DFT results

According to MACE-MPA-0 (machine-learned potential), Te replacing Sb in CuPt-ordered In2AsSb (1 in 7) has a ΔE_sub of -0.28 eV.
At the DFT (PBEsol) level, Cd replacing Al in RhCuAl4 intermetallic [I422] (1 in 16) (remark: doubtful: it includes the strain energy of another functional's geometry) shows a ΔE_sub of 0.84 eV.
According to r2SCAN meta-GGA, Sb replacing S (next to 2 Cd and 2 Hg) in Cd3HgS2Se2 [Pmm2] (1 in 8) has a ΔE_sub of 2.02 eV.
According to PBE+D3(BJ), S replacing I in cesium dichloroiodide [R-3m] (1 in 8) (remark: doubtful: it includes the strain energy of another functional's geometry) has a ΔE_sub of 1.85 eV.
At the SevenNet-0 (machine-learned potential) level, N replacing O in osmium trioxide [Pm-3m] (1 in 24) shows a ΔE_sub of 2.92 eV.
According to DFT (PBEsol), Al replacing Ni in ScNi2 intermetallic [Fd-3m] (1 in 16) has a ΔE_sub of -0.36 eV.
According to PET-OMat-S (machine-learned potential), Cl replacing S in Pb2STe [R-3m] (1 in 7) has a ΔE_sub of -0.81 eV.
At the DFT-LDA level, P replacing Te in TeS3 [Im-3m] (1 in 8) shows a ΔE_sub of -0.45 eV.
At the r2SCAN meta-GGA level, Sr replacing K in potassium niobate [P4mm] (1 in 8) (remark: doubtful) shows a ΔE_sub of -2.45 eV.
At the vdW-DF-cx level, Sn replacing Sb in marcasite-type chromium diantimonide (1 in 16) (remark: not the ground state; doubtful: it includes the strain energy of another functional's geometry) shows a ΔE_sub of 0.22 eV.
At the PET-MAD-S 1.6 (machine-learned potential) level, Sn replacing Ge (4-fold site) in lanthanum rhodium germanide LaRhGe3 [I4mm] (1 in 15) shows a ΔE_sub of 0.25 eV.
At the PET-OMat-S (machine-learned potential) level, Mo replacing W in tungsten titanium silicide WTiSi2 [P-6m2] (1 in 9) shows a ΔE_sub of -0.42 eV.
At the r2SCAN meta-GGA level, S replacing F in rutile magnesium fluoride (1 in 16) shows a ΔE_sub of 6.99 eV.
According to r2SCAN meta-GGA, Bi substituting for Sn (next to 3 Ge and 1 Sn) in Sn2SiGe3 [P3m1] (1 in 12) (remark: doubtful) has a ΔE_sub of 0.94 eV.
According to DFT (PBEsol), P replacing C in lithium carbide LiC [Immm] (1 in 16) has a ΔE_sub of 1.34 eV.
At the DFT (PBEsol) level, Cr replacing Fe in Fe2CoNi5 intermetallic [Pmmm] (1 in 8) shows a ΔE_sub of 0.63 eV.
According to SevenNet-0+D3(BJ) (machine-learned potential), Ga substituting for Sn (site 2 of 2) in TiSn2S3Se3 [P3m1] (1 in 8) has a ΔE_sub of -0.04 eV.
According to PET-OMat-S (machine-learned potential), In replacing Sn in tin germanide SnGe7 [P3m1] (1 in 4) has a ΔE_sub of 0.32 eV.
According to r2SCAN meta-GGA, In replacing Zr (site 1 of 2) in Zr3GeO8 [Cmmm] (1 in 12) has a ΔE_sub of 7.23 eV.
At the PET-MAD-S 1.6 (machine-learned potential) level, Hg replacing Ga in wurtzite gallium phosphide (1 in 18) shows a ΔE_sub of 1.79 eV.
At the PBE+D3(BJ) level, Cl replacing S (site 2 of 3) in Hf4S7Se [P3m1] (1 in 21) shows a ΔE_sub of -0.08 eV.
At the DFT (PBE) level, Ni replacing vanadium in niobium vanadium nitride NbVN2 [Pmm2] (1 in 8) shows a ΔE_sub of 3.61 eV.
According to r2SCAN meta-GGA, Pt replacing Ni in cubic Laves phase LaNi2 (1 in 16) has a ΔE_sub of -1.55 eV.
According to r2SCAN meta-GGA, Hf replacing Nb in niobium molybdenum boride NbMoB4 [P6/mmm] (1 in 4) (remark: doubtful: it includes the strain energy of another functional's geometry) has a ΔE_sub of -1.20 eV.
According to PBE+D3(BJ), Cl replacing Se (site 1 of 2) in 3R-gallium selenide (under -1% of biaxial strain in the (0001) plane, 1 in 14) has a ΔE_sub of 0.85 eV.
At the r2SCAN meta-GGA level, Pb replacing Ga (2-fold site) in PdGa5 intermetallic [I4/mcm] (1 in 20) shows a ΔE_sub of 1.36 eV.
At the PET-OMat-S (machine-learned potential) level, Sb replacing Se (site 1 of 2) in Cd3Se2Te [P21] (1 in 8) shows a ΔE_sub of 1.83 eV.
According to PET-OMat-S (machine-learned potential), Cs replacing Rb in rubidium molybdenum telluride RbMo3Te3 [P63/m] (1 in 4) has a ΔE_sub of -0.12 eV.
At the DFT (PBEsol) level, La substituting for Sr in SrPd2As2 [I4/mmm] (1 in 5) shows a ΔE_sub of -0.67 eV.
According to DFT (PBE), W replacing Ta in TaNb3CN3 [P4mm] (1 in 4) (remark: doubtful: it includes the strain energy of another functional's geometry) has a ΔE_sub of 2.06 eV.
According to optB88-vdW, Ti replacing vanadium in B1 vanadium carbide (1 in 16) (remark: doubtful: it includes the strain energy of another functional's geometry) has a ΔE_sub of -0.90 eV.
At the r2SCAN meta-GGA level, Sn replacing In in cadmium indium aluminum oxide CdInAlO4 [R3m] (under +1.5% of biaxial strain in the (0001) plane (on the ordered crystal's own axes), 1 in 4) (remark: doubtful: it includes the strain energy of another functional's geometry) shows a ΔE_sub of 0.80 eV.